Calculated properties

O-Ru(EtCp)*-modified a-HfO2 (6.7 OH per square nanometre), the chemisorbed product of O-H* + Ru(EtCp)(dmpd) → O-Ru(EtCp)* + Hdmpd, reaction Ru(EtCp)* + H2 → RuH* + EtCpH, 1.19 nm² supercell, gas pressure 10 Pa | transition-state theory on ωB97M-V//r²SCAN+rVV10 (remark: not checked against measurements; from a constrained structure, not a true saddle; one patch of a glass that a learned potential made; the reference surface relaxed to a lower form; with estimated vibrations) | log10 of the net rate per site in s⁻¹ at 150 °C, for this reaction in the absence of competing ones: -29.0 | log10 of the net rate per site in s⁻¹ at 250 °C, for this reaction in the absence of competing ones: -21.9 | log10 of the net rate per site in s⁻¹ at 350 °C, for this reaction in the absence of competing ones: -17.2 | log10 of the net rate per site in s⁻¹ at 450 °C, for this reaction in the absence of competing ones: -13.8
TiN(100) (clean surface), reaction Ru(tmm)(CO)3 → Ru(tmm)(CO)2* + CO* (Ru(tmm)(CO)3 = tricarbonyl(trimethylenemethane)ruthenium) at a full inhibitor layer of butanoic acid (bound by nPrCOOH → C4H7O2* + ½ H2; 5.6 per nm²), 1.78 nm² supercell, gas pressure 10 Pa | transition-state theory on r²SCAN+rVV10 (remark: not checked against measurements; from a constrained structure, not a true saddle; its electronic state is in doubt; the final products' energy is unknown; with estimated vibrations) | log10 of the net rate per site in s⁻¹ at 150 °C, for this reaction in the absence of competing ones: -52.8 | log10 of the net rate per site in s⁻¹ at 250 °C, for this reaction in the absence of competing ones: -43.2 | log10 of the net rate per site in s⁻¹ at 350 °C, for this reaction in the absence of competing ones: -36.6
hydroxylated monoclinic ZrO2 (-111) surface with a bridging OH density of 4.5 nm⁻², reaction [C2H5O]* + MoCl5 → Cl* + [C2H5O]MoCl4 at a full inhibitor layer of ethanol (bound by EtOH + OH* → C2H5O* + H2O; 4.5 per nm²), less one molecule per cell,, 1.33 nm² supercell, gas pressure 10 Pa | transition-state theory on optB88-vdW//r²SCAN+rVV10 (remark: not checked against measurements; in the adsorbed product the ligand only bridges to the surface; no saddle was found; the products lie above the transition state; with estimated vibrations) | log10 of the net rate per site in s⁻¹ at 250 °C, for this reaction in the absence of competing ones: 4.1 | log10 of the net rate per site in s⁻¹ at 400 °C, for this reaction in the absence of competing ones: 4.1 | log10 of the net rate per site in s⁻¹ at 550 °C, for this reaction in the absence of competing ones: 4.0
amorphous SiO2 with 4.1×10¹⁴ OH/cm², reaction O-H* + RuCpEt(CO)2 → O-RuEt(CO)2* + CpH (RuCpEt(CO)2 = dicarbonyl(cyclopentadienyl)(ethyl)ruthenium) at a full inhibitor layer of acetic acid (bound by AcOH + OH* → C2H3O2* + H2O; 3.4 per nm²), less one molecule per cell,, 1.45 nm² supercell, gas pressure 10 Pa | transition-state theory on rev-vdW-DF2//r²SCAN+rVV10 (remark: not checked against measurements; one patch of a glass that a learned potential made; the slab has a lower form; with estimated vibrations) | log10 of the net rate per site in s⁻¹ at 150 °C, for this reaction in the absence of competing ones: -11.6 | log10 of the net rate per site in s⁻¹ at 250 °C, for this reaction in the absence of competing ones: -9.7 | log10 of the net rate per site in s⁻¹ at 350 °C, for this reaction in the absence of competing ones: -8.4